Simulation summary

Calculations on Bi2FeF8 (C2/m) with HISS yield a computed band-gap energy of 4.33 eV.
With EV93, we obtain for the (001) surface plane of FePTe (P21/c) (11.0 Å film) a work function Φ of 4.26 eV.
Calculations on the (100) surface of Mg2Cd3S5 (I-4m2) (4.1 Å film) with GGA-PBEsol yield a surface energy σ of 0.43 J/m^2.
Calculations on AuPtCa4 (P4/mmm) with r²SCAN yield a volume of 29.4 Å^3/atom.